Simulation summary

## CuCrO4 (P-1), temperature: 300
Boltzmann equation in PET-OMat, on a structure that the potential relaxed and DFT didn't results
remark: without scattering by spins
lattice thermal conductivity along b at 300 K by the Boltzmann equation in a learned potential: 1.93 W/(m K)
lattice thermal conductivity along c at 300 K by the Boltzmann equation in a learned potential: 2.46 W/(m K)

## zircon GdVO4, temperature: 300
Boltzmann equation in PET-OMat, on a structure that the potential relaxed and DFT didn't results
remark: without scattering by spins
lattice thermal conductivity along b at 300 K by the Boltzmann equation in a learned potential: 5.30 W/(m K)
lattice thermal conductivity along c at 300 K by the Boltzmann equation in a learned potential: 8.22 W/(m K)
observed: thermal conductivity = 9.5 W/(m K) (single crystal, along c, undoped, approximate literature average)

## Fe4(PO4)3 (Cc), temperature: 300
Boltzmann equation in PET-OMat, on a structure that the potential relaxed and DFT didn't results
remark: without scattering by spins
lattice thermal conductivity along b at 300 K by the Boltzmann equation in a learned potential: 1.59 W/(m K)
lattice thermal conductivity along c at 300 K by the Boltzmann equation in a learned potential: 2.14 W/(m K)

## Mg4VO5 (I4/m), temperature: 300
Boltzmann equation in PET-OMat, on a structure that the potential relaxed and DFT didn't results
remark: without scattering by spins
lattice thermal conductivity along b at 300 K by the Boltzmann equation in a learned potential: 21.46 W/(m K)
lattice thermal conductivity along c at 300 K by the Boltzmann equation in a learned potential: 24.07 W/(m K)

## BaMnTeO6 (P312), temperature: 300
Boltzmann equation in PET-OMat, on a structure that the potential relaxed and DFT didn't results
remark: without scattering by spins
lattice thermal conductivity along b at 300 K by the Boltzmann equation in a learned potential: 6.58 W/(m K)
lattice thermal conductivity along c at 300 K by the Boltzmann equation in a learned potential: 3.62 W/(m K)

## V3Si2O8 (P2_1/c), temperature: 300, grain: 20
Boltzmann equation in PET-OMat, on a structure that the potential relaxed and DFT didn't results
remark: without scattering by spins
lattice thermal conductivity along b at 300 K by the Boltzmann equation in a learned potential: 13.49 W/(m K)
lattice thermal conductivity along c at 300 K by the Boltzmann equation in a learned potential: 13.39 W/(m K)
mean lattice thermal conductivity in grains of 20 nm at 300 K by the Boltzmann equation in a learned potential: 4.18 W/(m K)

## Cu2NiTeO6 (I2_12_12_1), temperature: 300, grain: 20
Boltzmann equation in PET-OMat, on a structure that the potential relaxed and DFT didn't results
remark: without scattering by spins
lattice thermal conductivity along b at 300 K by the Boltzmann equation in a learned potential: 1.29 W/(m K)
lattice thermal conductivity along c at 300 K by the Boltzmann equation in a learned potential: 1.38 W/(m K)
mean lattice thermal conductivity in grains of 20 nm at 300 K by the Boltzmann equation in a learned potential: 0.951 W/(m K)

## Gd4O4Se3 (Amm2), temperature: 300
Boltzmann equation in PET-OMat, on a structure that the potential relaxed and DFT didn't results
remark: without scattering by spins
lattice thermal conductivity along b at 300 K by the Boltzmann equation in a learned potential: 5.88 W/(m K)
lattice thermal conductivity along c at 300 K by the Boltzmann equation in a learned potential: 2.18 W/(m K)